Computed values

Task: estimate the transition-state theory on ωB97M-V//r²SCAN+rVV10 result for the reaction CF3C2H4SH → C3H4F3S* + H* (by S-H scission, opening one of the surface's Si-O bonds) on methylated a-SiO₂ slab modeling SiOCH, bearing 2.8 Si-CH₃ groups and 1.4 OH groups per nm² (surface cell area 1.45 nm², p = 10 Pa) (remark: r2SCAN+rVV10 missed its lab check on sticking probabilities; one patch of a glass that a learned potential made; the product can fall back, so it assumes a further step that takes 1 s; the slab may have a lower form; with estimated vibrations).
Answer: log10 of the net rate per site in s⁻¹, ignoring competing reactions (150 °C) -17.4, log10 of the net rate per site in s⁻¹, ignoring competing reactions (250 °C) -16.8, log10 of the net rate per site in s⁻¹, ignoring competing reactions (350 °C) -16.5 and log10 of the net rate per site in s⁻¹, ignoring competing reactions (450 °C) -16.2

Task: estimate the transition-state theory on r²SCAN+rVV10 result for the reaction Hf(OiPr)4 → C12H27HfO4* + H* (by C-H scission; Hf(OiPr)4 = tetraisopropoxohafnium) at a full inhibitor layer of acetic acid (bound by AcOH → C2H3O2* + ½ H2; 7.4 per nm²) on clean (110) surface of tungsten (surface cell area 1.48 nm², p = 10 Pa) (remark: not checked against measurements; from a constrained structure, not a true saddle; the final products' energy is unknown; the inhibitors move aside, over an unknown barrier; with estimated vibrations).
Answer: log10 of the net rate per site in s⁻¹, ignoring competing reactions (150 °C) -44.4, log10 of the net rate per site in s⁻¹, ignoring competing reactions (250 °C) -37.2 and log10 of the net rate per site in s⁻¹, ignoring competing reactions (350 °C) -32.2

Task: estimate the transition-state theory on optB88-vdW//r²SCAN+rVV10 result for the reaction NH2* + Si(nBu)(OH)3 → C4H11O3Si* + NH3 (Si(nBu)(OH)3 = butyltrihydroxysilane) on NH₂/NH-terminated amorphous Si₃N₄ (4.3 NH₂/nm², 4.3 NH/nm²) (surface cell area 1.16 nm², p = 10 Pa) (remark: r2SCAN+rVV10 missed its lab check on sticking probabilities; its edge-sharing tetrahedra may be unusually reactive; one patch of a glass that a learned potential made; the slab has a lower form; with estimated vibrations).
Answer: log10 of the net rate per site in s⁻¹, ignoring competing reactions (150 °C) -0.6, log10 of the net rate per site in s⁻¹, ignoring competing reactions (250 °C) -0.1, log10 of the net rate per site in s⁻¹, ignoring competing reactions (350 °C) -0.7 and log10 of the net rate per site in s⁻¹, ignoring competing reactions (450 °C) -1.1

Q: What does transition-state theory on rev-vdW-DF2//r²SCAN+rVV10 give for the reaction O-H* + AlMe3 → O-AlMe2* + CH4 (AlMe3 = trimethylaluminium) on amorphous Al2O3 with 7.2 OH per nm² (1.11 nm² cell, gas at 10 Pa) (remark: this method missed its lab check on sticking probabilities; a lower path may exist; includes a surface proton's move; one patch of a glass that a learned potential made; the slab has a lower form)?
A: The log10 of the net rate per site in s⁻¹, ignoring competing reactions (150 °C) is 4.5, the log10 of the net rate per site in s⁻¹, ignoring competing reactions (250 °C) is 4.4, the log10 of the net rate per site in s⁻¹, ignoring competing reactions (350 °C) is 4.4 and the log10 of the net rate per site in s⁻¹, ignoring competing reactions (450 °C) is 4.4.

Q: What does transition-state theory on optB88-vdW//r²SCAN+rVV10 give for the reaction MoOCl4 → MoOCl3* + Cl* on pristine TiN(100) (surface cell area 1.16 nm², p = 10 Pa) (remark: r2SCAN+rVV10 missed its lab check on sticking probabilities; other bonds change too; the adsorbed molecule has a nearly broken bond; the product can fall back, so it assumes a further step that takes 1 s)?
A: The log10 of the net rate per site in s⁻¹, ignoring competing reactions (150 °C) is 3.8, the log10 of the net rate per site in s⁻¹, ignoring competing reactions (250 °C) is 3.2, the log10 of the net rate per site in s⁻¹, ignoring competing reactions (350 °C) is 2.7 and the log10 of the net rate per site in s⁻¹, ignoring competing reactions (450 °C) is 2.4.

Task: estimate the transition-state theory on r²SCAN+rVV10 result for the reaction [C2H3O2]* + HfCp(NMe2)3 → NMe2* + [C2H3O2]Hf(C5H5)(NMe2)2* (HfCp(NMe2)3 = (cyclopentadienyl)tris(dimethylamido)hafnium) at a full inhibitor layer of acetic acid (bound by AcOH → C2H3O2* + ½ H2; 7.6 per nm²) on clean (0001) surface of ruthenium (surface cell area 1.57 nm², p = 10 Pa) (remark: not checked against measurements; from a constrained structure, not a true saddle; the final products' energy is unknown; with estimated vibrations).
Answer: log10 of the net rate per site in s⁻¹, ignoring competing reactions (150 °C) -63.9, log10 of the net rate per site in s⁻¹, ignoring competing reactions (250 °C) -53.0 and log10 of the net rate per site in s⁻¹, ignoring competing reactions (350 °C) -45.6

Task: estimate the transition-state theory on HSE06-D3(BJ)//r²SCAN+rVV10 result for the reaction O-[C3H9Si]* + HfCp2Me2 → O-Hf(C5H5)2Me* + [C3H9Si]Me (HfCp2Me2 = bis(cyclopentadienyl)dimethylhafnium) at a full inhibitor layer of (dimethylamino)trimethylsilane (bound by SiMe3(NMe2) + H* → SiC3H9* + C2H7N; 2.5 per nm²) on a-HfO₂ (6.7 OH/nm²) (surface cell area 1.19 nm², p = 10 Pa) (remark: not checked against measurements; from a constrained structure, not a true saddle; one patch of a glass that a learned potential made; the final products' energy is unknown; with estimated vibrations).
Answer: log10 of the net rate per site in s⁻¹, ignoring competing reactions (150 °C) -39.2, log10 of the net rate per site in s⁻¹, ignoring competing reactions (250 °C) -32.2 and log10 of the net rate per site in s⁻¹, ignoring competing reactions (350 °C) -27.5

Task: estimate the transition-state theory on r²SCAN+rVV10 result for the reaction PhCOOH → C7H5O2* + H* (by O-H scission; PhCOOH = benzoic acid) on clean (110) surface of molybdenum (surface cell area 1.12 nm², p = 10 Pa) (remark: this method missed its lab check on sticking probabilities).
Answer: log10 of the net rate per site in s⁻¹, ignoring competing reactions (150 °C) 4.4, log10 of the net rate per site in s⁻¹, ignoring competing reactions (250 °C) 4.3, log10 of the net rate per site in s⁻¹, ignoring competing reactions (350 °C) 4.3 and log10 of the net rate per site in s⁻¹, ignoring competing reactions (450 °C) 4.2

Task: estimate the transition-state theory on ωB97M-V//r²SCAN+rVV10 result for the reaction O-H* + Ru(tmm)(CO)3 → O-Ru(CO)3(tmm·H)* (Ru(tmm)(CO)3 = tricarbonyl(trimethylenemethane)ruthenium) at a full inhibitor layer of ethanol (bound by EtOH + OH* → C2H5O* + H2O; 4.1 per nm²), less one molecule per cell, on amorphous TiO2 with 4.1 OH per nm² (1.46 nm² cell, gas at 10 Pa) (remark: not checked against measurements; one patch of a glass that a learned potential made; the product can fall back, so it assumes a further step that takes 1 s; with estimated vibrations).
Answer: log10 of the net rate per site in s⁻¹, ignoring competing reactions (150 °C) -13.1, log10 of the net rate per site in s⁻¹, ignoring competing reactions (250 °C) -10.8 and log10 of the net rate per site in s⁻¹, ignoring competing reactions (350 °C) -10.4